{"compound": "La4ZrN5", "space_group": "C2/m", "method": "DFT (r2SCAN)", "magnetization M [μB per atom]": 0.00}
{"compound": "hexagonal Fe6GeSb3", "space_group": "P6_3/m", "method": "DFT (r2SCAN)", "maximum atomic magnetic moment μ_max [μ_B]": 2.84, "net magnetization [T]": 1.12, "absolute spin polarisation at the Fermi level [%]": 37, "energy advantage of parallel spin alignment over the best alternative arrangement [meV per magnetic atom]": 56}
{"compound": "tetragonal Ba8SiO6(001) slab", "space_group": "I4/mmm", "method": "DFT (r2SCAN)", "remark": "on the Ba2O side of (001), C next to Ba, H to Ba and O", "r²SCAN barrier height Eb for dissociative chemisorption of gaseous CH4 [eV]": 0.58, "Ea(CH4* dissociation, r2SCAN) [eV]": 0.67, "energy of the CH4 dissociation transition state with the r2SCAN functional [eV]": 0.58}
{"compound": "monoclinic PbY8Ta3O21", "space_group": "C2", "system": "start: r²SCAN", "method": "GW (G0W0 from r²SCAN)", "computed VBM–CBM gap [eV]": 2.45}